Computed values

Within r²SCAN, tetragonal Ir₂NpSn₂ (P4/nmm) is found to have a heat of formation of -0.45 eV per atom.
Within r²SCAN, rhombohedral B₂O₆SnTi (R3̄) is found to have a heat of formation of -2.50 eV per atom.
Within r2SCAN+U+rVV10, monoclinic manganese trifluoride (MnF₃) (C2/c) is found to have a heat of formation of -2.77 eV per atom. When it is measured, the formation enthalpy is -1071.1 kJ/mol, or -2.7753 eV/atom (298 K).
Nb2W3Si3 (I4/m) was studied in GGA-PBE, where its heat of formation equals -0.40 eV per atom.
Within r2SCAN+U, orthorhombic AlBeFeO₄ (Imma) is found to have a heat of formation of -2.56 eV per atom.
TbAuIn (P63/mmc) (no spin) was studied in r²SCAN, where its heat of formation equals -0.80 eV per atom.
monoclinic Fe₃O₆V (C2/m) was studied in r2SCAN+U, where its heat of formation equals -1.87 eV per atom.
hexagonal AuLaTe (P6̄2m) was studied in GGA-PBE, where its heat of formation equals -1.16 eV per atom.
LiScTe2 (P-3m1) was studied in r²SCAN, where its heat of formation equals -1.36 eV per atom.
Within r2SCAN+rVV10, Li4Ba3Bi2As2 (Immm) is found to have a heat of formation of -1.03 eV per atom.
orthorhombic CuGaNb (Amm2) was studied in r²SCAN, where its heat of formation equals -0.27 eV per atom.
rhombohedral CdCo₄SnTi₂ (R3̄m) was studied in r²SCAN, where its heat of formation equals -0.21 eV per atom.
Within r²SCAN, NaCuV2O6 (C2/c) is found to have a heat of formation of -2.21 eV per atom.
orthorhombic AlAs₂K₂Li (Ibam) was studied in r²SCAN, where its heat of formation equals -0.81 eV per atom.
tetragonal MnO₄Tc (I4₁md) was studied in r2SCAN+U, where its heat of formation equals -1.82 eV per atom.
Within r²SCAN, tetragonal CsCuF₅ (P4/mmm) is found to have a heat of formation of -1.89 eV per atom.